{"compound": "SiO2/Si(001) interface (model 2)", "system": "Si dangling bond (backed by three Si, a centre of the Pb family) near the interface, d = 1.1 Å into Si from interface 1, ε_F at E_V of Si, vs. H2 molecules", "method": "r²SCAN", "remark": "one site in one model; not checked against measurements", "defect formation energy at charge +1, measured from the H-passivated configuration of the site [eV]": 1.29, "defect formation energy at charge 0, measured from the H-passivated configuration of the site [eV]": 1.02, "defect formation energy at charge -1, measured from the H-passivated configuration of the site [eV]": 1.75}
{"compound": "gaseous TiF2⁺", "system": "doublet, cation of: titanium difluoride", "method": "ωB97X-D3(BJ)", "Ti partial atomic charge (Hirshfeld) [e]": 1.32, "Hirshfeld charge on each F atom [e]": -0.16, "spin population (Hirshfeld) of the titanium atom": 1.00, "Hirshfeld atomic spin population of each F": 0.00}
{"compound": "gas-phase dissociation LaCp → La + Cp", "method": "r2SCAN-D4//ωB97X-D3(BJ)", "remark": "not checked against measurements; a ground state's spin is unsure; an atom's spin-orbit lowering may be too small", "bond dissociation energy at 0 K [eV]": 3.98}
{"compound": "ZnO (P63mc) at a doping level of 1.2×10²¹ cm⁻³ (2.78% substitution of Zn by In)", "system": "non-SOC calculation, ordered array of neutral impurities, host at its undoped r2SCAN lattice constants", "method": "TASK on r2SCAN geometries", "remark": "not checked against measurements", "Fermi energy above the conduction band edge for jellium doping of the pure host to the same electron density [eV]": 1.150}
{"compound": "amorphous In-Ga-Zn oxide (In:Ga:Zn = 4:2:3)", "system": "O atom (bonded to 2 In and 1 Zn; to 2 In and 2 Zn without the defect; 3.93 Å from the defect) at interstitial H (charge -1; as a hydroxyl; nearest metals Zn at 2.3 Å, Zn at 2.3 Å, Zn at 2.5 Å, In at 2.7 Å and In at 3.1 Å)", "method": "r²SCAN", "remark": "not checked against measurements; a learned potential made the glass; it may ionize in a larger cell; metals trap two of the electrons, and in HSE06 such forms are almost never as stable as charge +1; without the cell's charged background, about 0.2 eV higher per unit of positive charge; with the core hole its sign may differ", "initial-state ΔBE(O 1s) vs. the O mean in the defect-free film [eV]": 0.05, "initial-state O 1s core-level shift (CLS) from the same atom's binding energy in the pristine structure [eV]": -0.21}
{"compound": "TiN(100) (clean surface)", "system": "reaction C6H6 → C6H5* + H* (by C-H scission, with the H going to the surface's N), supercell area of 1.16 nm²", "method": "optB88-vdW//r2SCAN+rVV10", "remark": "not checked against measurements; its electronic state is in doubt", "ΔE, separated reactants → adsorbed products [eV]": 0.68}
{"compound": "gas-phase reaction AsH2Et → AsH2 + Et", "method": "a collision-limit estimate on ωB97M-V//PBE0-D3(BJ)", "remark": "not checked against measurements", "common logarithm of an upper bound on the high-pressure-limit rate constant in s⁻¹ at 200 °C": -8.5, "common logarithm of an upper bound on the high-pressure-limit rate constant in s⁻¹ at 300 °C": -3.7, "common logarithm of an upper bound on the high-pressure-limit rate constant in s⁻¹ at 400 °C": -0.3}
{"compound": "HfZrO4 (hafnium zirconium oxide)", "space_group": "Pc", "system": "iron hopping between interstitial positions, an ordered alloy, path: the lowest for long-range travel along one line, charge 0", "method": "HSE06", "remark": "not checked against measurements", "diffusion energy barrier [eV]": 1.75}
{"compound": "TS1 (Si(GeH3)(OH)2-GeH3 + NH3, Si–Ge cleavage, SiGe cluster model, aq.)", "system": "3 further explicit waters, etchant at 1 mol/L, associative path; at this point: Si-N forms", "method": "B3LYP-D4/C-PCM", "length of the Si–Ge bond to the leaving group [Å]": 2.397, "absolute value of the imaginary frequency [cm-1]": 65, "Si-N distance (forming bond) [Å]": 2.413, "∠(forming bond, bond to LG) [deg]": 81}
{"compound": "In-Ga-Zn oxide (amorphous, 1:2:1 metal atomic ratio)", "system": "O atom (neighbours Ga at 1.84 Å (which has 4 O), Zn at 1.95 Å (4 O), Ga at 1.98 Å (5 O)), quenched sample no. 4, free of defects, convolved with a 1 eV broadening function, energies calibrated on the observed peak of ZnO", "method": "r2SCAN with half a core hole", "remark": "such values missed their lab check; a learned potential made the glass", "position of the 5th of 5 absorption peaks at the O K edge [eV]": 546.1}
{"compound": "amorphous phase of InGaZnO4 (3 K/ps quench)", "system": "Ga atom (bonded to 5 O; 2.45 Å from the defect) at interstitial H (charge -1; as a hydroxyl; nearest metals In at 2.3 Å, Ga at 2.5 Å, In at 2.5 Å, Ga at 2.8 Å and Zn at 3.0 Å)", "method": "HSE06 on r2SCAN geometries", "remark": "such values missed their lab check; a learned potential made the glass; metals trap two of the electrons, and in HSE06 such forms are almost never as stable as charge +1", "C_Q(⁷¹Ga) [MHz]": 21.4}
{"compound": "free pair of neutral cesium and tungsten atoms", "system": "lowest electronic state found, relative to the separated-atom limit", "method": "scalar-relativistic r2SCAN", "remark": "not checked against measurements", "potential energy of interaction with the atoms 0.9 Å apart [eV]": 502.0, "potential energy of interaction with the atoms 1 Å apart [eV]": 322.0, "potential energy of interaction with the atoms 1.1 Å apart [eV]": 210.0}